First-principles data

Crystal & Symmetry & Case & Method & Result \\
\hline
indium aluminum oxide InAlO$_{3}$ & P6$_{3}$/mmc & temperature: 300, grain: 20 & hybrid DFT (HSE06) & largest principal value of the lattice thermal conductivity tensor at room temperature (HSE06, phonon BTE) 28.72 W/m-K; average lattice thermal conductivity without isotope scattering at room temperature from the Boltzmann transport equation using HSE06 27.34 W/m-K; four-phonon scattering rate normalized to the total rate for heat-carrying phonons at room temperature (BTE at the HSE06 level) 3.0 %; phonon mean free path at 50% cumulative lattice thermal conductivity at room temperature (BTE, HSE06) 93.5 nm; lattice thermal conductivity κ$_{a}$ at room temperature (Boltzmann transport, HSE06 hybrid functional) 28.72 W/m-K; bb component of the lattice thermal conductivity tensor at room temperature (BTE with HSE06 force constants) 28.72 W/m-K \\
lutetium copper indium telluride LuCu$_{2}$InTe$_{4}$ & I-4 & - & DFT (r2SCAN) & cell volume per atom 31.2 Å3/atom \\